Simulation summary

Task: estimate the RPBE//rev-vdW-DF2 result for the bond scission of adsorbed H<sub>2</sub>O that gives OH* and H* on rhodium (111) (remark: not checked against measurements).
Answer: reaction energy (each species adsorbed separately) 0.24 eV

Q: What does transition-state theory on r2SCAN+rVV10 give for the reaction Ru(tmm)(CO)3 → C7H5O3Ru* + H* (by C-H scission; Ru(tmm)(CO)3 = tricarbonyl(trimethylenemethane)ruthenium) at a full inhibitor layer of 1,3-dimethylimidazol-2-ylidene (bound by IMe → C5H7N2* + ½ H2; 3.8 per nm²), less one molecule per cell, on clean Ru(0001) (1.57 nm² supercell, gas pressure 10 Pa) (remark: not checked against measurements; assumes that the H is carried off; from a constrained structure, not a true saddle; the top may be a constrained point on the way into the layer; with estimated vibrations)?
A: The log10 of the net rate per site in s⁻¹, ignoring competing reactions (150 °C) is -0.6, the log10 of the net rate per site in s⁻¹, ignoring competing reactions (250 °C) is -0.8 and the log10 of the net rate per site in s⁻¹, ignoring competing reactions (350 °C) is -0.8.